Calculated properties

[r2SCAN] low-density non-crystalline InGaZnO4 (mass density 5.53 g/cm³), O atom (neighbours Ga at 1.80 Å (which has 4 O), Zn at 1.94 Å (4 O), In at 2.22 Å (6 O); 2.55 Å from the defect) at an O vacancy holding two H (charge +1; as two H on metals; the missing O was bonded to 2 In, 1 Ga and 1 Zn; nearest metals Ga at 1.7 Å, Zn at 2.0 Å, In at 2.6 Å, In at 2.9 Å and Ga at 3.1 Å) (remark: a learned potential made the glass; the structure isn't a minimum in HSE06; this form is never the stable one in HSE06): s-like net spin within the atom's PAW radius = 0.002 electrons, p-orbital spin population in the atom's PAW sphere = 0.040 electrons